compound, case, theory, remark, result
a-HfO2/a-In3GaZn2O8 stack, "interstitial O (charge 0; 0.4 Å into the amorphous In3GaZn2O8 from the interface; nearest its centre are O at 0.0 Å, O at 1.5 Å and Zn at 2.1 Å) in a stack", PBEsol on HSE06 geometries, atoms' shifts narrowly missed their lab check; one small model of the interface, "initial-state O 1s binding energy shift due to the defect, for a single atom 3.4 Å from the defect centre 0.03 eV; initial-state In 3d binding energy shift due to the defect, for a single atom 3.5 Å from the defect centre -0.07 eV; initial-state O 1s binding energy shift due to the defect, for a single atom 3.6 Å from the defect centre 0.09 eV"
SiO2 on (111) silicon, "Si dangling bond (backed by three Si, a centre of the Pb family) (charge +1; 1.5 Å into the Si from the interface; nearest its centre are Si at 0.0 Å, Si at 2.3 Å and Si at 2.3 Å) in a stack", PBEsol on HSE06 geometries, atoms' shifts narrowly missed their lab check; one small model of the interface, "defect-induced O 1s core-level binding energy shift (initial-state approximation, mean of 2 atoms at 3.8 Å from the defect centre) 0.33 eV; defect-induced Si 2p core-level binding energy shift (initial-state approximation, mean of 3 atoms at 3.9 Å from the defect centre) 0.37 eV; defect-induced Si 2p core-level binding energy shift (initial-state approximation, mean of 2 atoms at 4.0 Å from the defect centre) 0.34 eV; initial-state Si 2p binding energy shift due to the defect, for a single atom 4.1 Å from the defect centre 0.30 eV"
HfO2 on (001) silicon, "Si dangling bond (backed by two Si and one O) with added NH2 (charge 0; 0.4 Å into the amorphous HfO2 from the interface; nearest its centre are N at 0.3 Å, H at 1.0 Å and H at 1.1 Å) in a stack", PBEsol on HSE06 geometries, atoms' shifts narrowly missed their lab check; one small model of the interface, "change in O 1s binding energy on introducing the defect (initial-state model, single atom, higher in value of 2 kinds of site 3.2 Å from the defect centre) 0.02 eV; defect-induced O 1s core-level binding energy shift (initial-state approximation, mean of 2 atoms at 3.4 Å from the defect centre) 0.01 eV; initial-state Hf 4f binding energy shift due to the defect, for a single atom 3.4 Å from the defect centre 0.04 eV; initial-state O 1s binding energy shift due to the defect, for a single atom 3.5 Å from the defect centre 0.01 eV; initial-state Hf 4f binding energy shift due to the defect, for a single atom 3.6 Å from the defect centre 0.10 eV; initial-state O 1s binding energy shift due to the defect, for a single atom 3.7 Å from the defect centre 0.02 eV"
a-Al2O3/a-InGaZnO4 stack, "O vacancy with added S (charge 0; 2.6 Å into the amorphous InGaZnO4 from the interface; nearest its centre are S at 0.0 Å, Ga at 2.2 Å and Zn at 2.3 Å) in a stack", PBEsol on HSE06 geometries, atoms' shifts narrowly missed their lab check; one small model of the interface, "initial-state O 1s binding energy shift due to the defect, for a single atom 2.9 Å from the defect centre 0.24 eV; initial-state O 1s core-electron binding energy shift (ΔCEBE) induced by the defect on one atom lying 3.0 Å from its centre, the lower in value of 2 classes at that radius -0.07 eV; change in O 1s binding energy on introducing the defect (initial-state model, single atom, higher in value of 2 kinds of site 3.0 Å from the defect centre) 0.01 eV; initial-state Zn 2p binding energy shift due to the defect, for a single atom 3.1 Å from the defect centre 0.02 eV; initial-state O 1s binding energy shift due to the defect, for a single atom 3.1 Å from the defect centre 0.00 eV; defect-induced O 1s core-level binding energy shift (initial-state approximation, mean of 2 atoms at 3.2 Å from the defect centre) 0.03 eV"
a-HfO2/a-InGaZn4O7 stack, "O vacancy (charge 0; 3.1 Å into the amorphous HfO2 from the interface; nearest its centre are Zn at 1.7 Å, Hf at 2.1 Å and Hf at 2.1 Å) in a stack", PBEsol on HSE06 geometries, atoms' shifts narrowly missed their lab check; one small model of the interface; includes a wider rearrangement of the stack, "change in O 1s binding energy on introducing the defect (initial-state model, single atom, higher in value of 2 kinds of site 3.3 Å from the defect centre) 0.16 eV; initial-state contribution to the defect-induced O 1s binding-energy shift ΔEB of an individual atom 3.7 Å from the defect center (algebraically 3rd highest of 3 distinct shifts at that distance) -0.25 eV; initial-state O 1s core-electron binding energy shift (ΔCEBE) induced by the defect on one atom lying 3.7 Å from its centre, the 2nd of 3 classes at that radius from highest to lowest value 0.04 eV; defect-induced ΔEB(O 1s) (initial state, one atom 3.7 Å from the defect center, highest of 3 distinct values there) 0.29 eV"
Al2O3/4H-SiC(0001), "O vacancy (charge +2; 2.9 Å into the amorphous Al2O3 from the interface at the Si face (0001) of 4H-SiC; nearest its centre are Al at 2.2 Å, O at 2.3 Å and Al at 2.4 Å) in a stack", PBEsol on HSE06 geometries, atoms' shifts narrowly missed their lab check; one small model of the interface; includes a wider rearrangement of the stack; atoms move off their sites, "initial-state contribution to the defect-induced O 1s binding-energy shift ΔEB of an individual atom 3.2 Å from the defect center (algebraically 3rd highest of 3 distinct shifts at that distance) 0.22 eV; initial-state O 1s core-electron binding energy shift (ΔCEBE) induced by the defect on one atom lying 3.2 Å from its centre, the 2nd of 3 classes at that radius from highest to lowest value 0.34 eV; defect-induced ΔEB(O 1s) (initial state, one atom 3.2 Å from the defect center, highest of 3 distinct values there) 0.72 eV; initial-state O 1s binding energy shift due to the defect, for a single atom 3.3 Å from the defect centre 0.42 eV"
GeO2 on Ge(110), "Ge dangling bond (backed by three Ge) (charge 0; spin moment 1 μB; 0.9 Å into the Ge from the interface; nearest its centre are Ge at 0.0 Å, Ge at 2.4 Å and Ge at 2.4 Å) in a stack", PBEsol on HSE06 geometries, atoms' shifts narrowly missed their lab check; one small model of the interface, "initial-state O 1s binding energy shift due to the defect, for a single atom 3.8 Å from the defect centre 0.00 eV; defect-induced Ge 2p core-level binding energy shift (initial-state approximation, mean of 3 atoms at 3.9 Å from the defect centre) -0.02 eV; defect-induced Ge 2p core-level binding energy shift (initial-state approximation, mean of 3 atoms at 4.0 Å from the defect centre) 0.01 eV; defect-induced Ge 2p core-level binding energy shift (initial-state approximation, mean of 2 atoms at 4.1 Å from the defect centre) -0.01 eV; initial-state O 1s binding energy shift due to the defect, for a single atom 4.2 Å from the defect centre -0.01 eV"
a-Al2O3/a-SiO2 stack, "O vacancy (charge +2; 2.9 Å into the amorphous SiO2 from the interface; nearest its centre are O at 2.3 Å, Si at 2.4 Å and O at 2.5 Å) in a stack", PBEsol on HSE06 geometries, atoms' shifts narrowly missed their lab check; one small model of the interface, "initial-state O 1s binding energy shift due to the defect, for a single atom 2.9 Å from the defect centre 1.14 eV; initial-state O 1s binding energy shift due to the defect, for a single atom 3.2 Å from the defect centre 1.56 eV; initial-state O 1s binding energy shift due to the defect, for a single atom 3.5 Å from the defect centre 1.02 eV; initial-state O 1s core-electron binding energy shift (ΔCEBE) induced by the defect on one atom lying 3.6 Å from its centre, the lower in value of 2 classes at that radius 1.83 eV; change in O 1s binding energy on introducing the defect (initial-state model, single atom, higher in value of 2 kinds of site 3.6 Å from the defect centre) 3.47 eV; initial-state O 1s binding energy shift due to the defect, for a single atom 3.7 Å from the defect centre 1.14 eV"